{"compound": "monoclinic HfO2", "space_group": "P21/c", "system": "vacancy of Hf next to interstitial H, charge -3, C1 symmetry, local vibrational mode: the 2nd highest of 2, a bend or wag of H across its bond to O", "method": "PBEsol at r2SCAN's lattice", "harmonic wavenumber [cm-1]": 1046}
{"compound": "layer of adsorbed CN on Mo/Si-terminated tetragonal MoSi2(110)", "system": "in-plane cell area 1.25 nm²", "method": "optB88-vdW//rev-vdW-DF2", "remark": "not checked against measurements; the surface itself rearranges", "mean formation energy per adsorbate (11.2 per nm², against CH4(g), NH3(g) and H2(g)) [eV]": 2.92, "mean formation energy per adsorbate (12.0 per nm², against CH4(g), NH3(g) and H2(g)) [eV]": 3.05, "mean formation energy per adsorbate (12.8 per nm², against CH4(g), NH3(g) and H2(g)) [eV]": 3.14}
{"compound": "wurtzite GaN", "system": "As on the N site (As(N))", "method": "DD-RSH-CAM", "distance from the As atom to its nearest neighbour, N (charge +3) [Å]": 1.94, "displacement of the As atom from the lattice site (charge +3) [Å]": 0.55, "distance from the As atom to its nearest neighbour, Ga (charge +1) [Å]": 2.27, "displacement of the As atom from the lattice site (charge +1) [Å]": 0.10, "distance from the As atom to its nearest neighbour, Ga (charge 0) [Å]": 2.24, "displacement of the As atom from the lattice site (charge 0) [Å]": 0.06}
{"compound": "V_O with 2 added Cl near the a-SiO2/a-InGaZnO4 interface", "system": "0.8 Å from interface 1 on the amorphous InGaZnO4 side", "method": "TASK", "remark": "one site in one model; shallow levels aren't counted; includes a wider rearrangement of the stack", "stable charge with the Fermi level at the VBM of amorphous InGaZnO4 [e]": 1, "stable charge with the Fermi level at the CBM of amorphous InGaZnO4 [e]": 0.00}
{"compound": "gas-phase dissociative electron attachment e⁻ + Ru(OMe)2 → Ru(OMe) + OCH3⁻", "method": "PBE0-D3(BJ)//ωB97X-D3(BJ)", "remark": "not checked against measurements", "thermochemical threshold energy at 0 K [eV]": 2.00}
{"compound": "a free-standing (111) film of 2 cation layers cut from polar orthorhombic (Pca21) ZrO2", "system": "polar axis c, with 1 × (OH⁻ added on the positive face and H⁺ added on the negative face) per 46 Å² cell", "method": "PBEsol on r2SCAN+rVV10 geometries", "remark": "not checked against measurements; sensitive to the arrangement of H", "vacuum level at the polarization's positive face minus that at its negative face [eV]": 0.31}
{"compound": "Re at the coincidence interface of Mo(110) with β-Si3N4(0001)", "system": "one solute atom per 1.05 nm², matched at 15:2 surface cells, rotated by 19.5°, Si3N4 strained by 3.6% and 1.5%", "method": "r²SCAN", "remark": "this method missed its lab check; an idealized interface, with no sites tried inside the Si3N4; the fracture surfaces are metastable; may not be fully relaxed", "Rice-Wang change in the work of separation per solute atom (negative if embrittling) (solute on the Mo fracture surface) [eV]": 0.43, "change in the work of separation per area (solute on the Mo fracture surface) [J/m²]": 0.07}
{"compound": "Ti2N", "space_group": "P42/mnm", "system": "Mn migration by the vacancy mechanism, on Ti's site, paired with a vacancy of Ti", "method": "r²SCAN", "remark": "not checked against measurements", "solute-vacancy binding energy (positive if they attract) [eV]": 0.29}